Q: What does r2SCAN give for Mo substituting for Mn in MnIr3 [P-6m2] (1 in 9)?
A: The electronic density of states near the Fermi level (within about 0.4 eV) is 0.900 states/eV per atom.

Q: What does HSE06 give for the (010) facet of Ba3MoO6 [C2/m, No. 12] (film thickness 6.0 Å)?
A: The mean distance to the closest neighbouring atom is 2.099 Å, the slab thickness between the outermost nuclei is 4.923 Å and the minimum distance between any two atoms is 1.764 Å.

Q: What does PBEsol+DMFT give for Cr3Si-type Mo3Al?
A: The largest lasting magnetic moment of any d shell in the paramagnetic regime is 0.000 μ_B and the largest instantaneous d-shell magnetic moment is 1.756 μ_B.

Task: estimate the optB88-vdW result for a vanadium dopant on a Ti site (next to 8 Al, 1 Ta and 3 Ti) in Ti5TaAl6 [Cmmm, No. 65] (1 out of 15).
Answer: electronic density of states near the Fermi level (within about 0.4 eV) 0.769 states/eV per atom

Q: What does HSE06 give for the (100) surface of Ti2NiAl [I4/mmm] (6.2 Å film)?
A: The electronic density of states near the Fermi level (within about 0.2 eV) is 0.656 states/eV per atom.

Task: estimate the HSE06 result for Lu2W3O12 (lutetium tungstate) [C2/c, No. 15].
Answer: median optical transition energy E_med 9.665 eV

Task: estimate the PET-OMAD-S (machine-learned potential) result for the v_Zr[0] defect in ScZrSi [P4/nmm, No. 129] (24-atom host supercell, chemical potentials taken from the elemental phases).
Answer: energy of formation 1.58 eV

Task: estimate the HSE06 result for MgAg2SiS4 [Fmm2, No. 42].
Answer: average volume per atom 21.8 Å³/atom

Task: estimate the r2SCAN result for the (010) surface of PbSn2Te3 [Immm] (9.5 Å film).
Answer: specific surface energy 0.24 J m⁻²

Q: What does PBEsol+DMFT give for the v_O[0] defect (6-fold site) in Na2TlFeO4 [P2/m, No. 10] (supercell size: 32 atoms)?
A: The largest lasting magnetic moment of any d shell in the paramagnetic regime is 4.738 μ_B and the largest instantaneous d-shell magnetic moment is 4.762 μ_B.

Q: What does PET-OMAD-S (machine-learned potential) give for AgNbS3 [Cmcm, No. 63]?
A: The modulus of rigidity (Hill average) is 27.88 GPa, the modulus of elasticity (Hill average) is 75.92 GPa, the maximum zone-centre vibrational frequency of the computational cell is 368.9 cm⁻¹, the Poisson's ratio from the Hill-averaged bulk and shear moduli is 0.362, the longitudinal sound velocity v_l (polycrystalline) is 4.829 km/s and the S-wave velocity of the polycrystalline material is 2.247 km/s.

Task: estimate the HSE06 result for the (100) facet of ScBiO3 [P2_1/c, No. 14] (film thickness 13.0 Å).
Answer: specific surface energy 0.43 J m⁻²